crystal	space group	case	method	result
rhombohedral RhTeS₂	R3̄m	-	PBEsol	electronic density of states near the Fermi level (within about 0.2 eV) 0.307 states/eV per atom; ⟨vF⟩ 6.090 10⁵ m/s; elastic tensor component C11 116.9 GPa; elastic tensor component C12 92.79 GPa; elastic tensor component C13 64.68 GPa; elastic tensor component C33 227.6 GPa
rhombohedral Ge₂Te₃	R3̄m	2D slab, thickness of 2 layers	r2SCAN	calculated band gap Eg 0.00 eV